DFT results

r2SCAN+rVV10 predicts that SrCa₂Zn₂Si₂ (R-3m, rhombohedral) has a bulk resistivity times mean free path along the axis where the product is largest of 78.1 ×10⁻¹⁶ Ω m².
r2SCAN gives Sc₂ZrAl (I-4m2, tetragonal) a bulk resistivity times mean free path along the axis where the product is largest of 31.9 ×10⁻¹⁶ Ω m².
r2SCAN gives Sc₈C₃OSe₃ (R-3m, rhombohedral) a bulk resistivity times mean free path along the axis where the product is largest of 54.7 ×10⁻¹⁶ Ω m².
r2SCAN predicts that BaRuN3 (Cmcm) has a bulk resistivity times mean free path along the axis where the product is largest of 188 ×10⁻¹⁶ Ω m².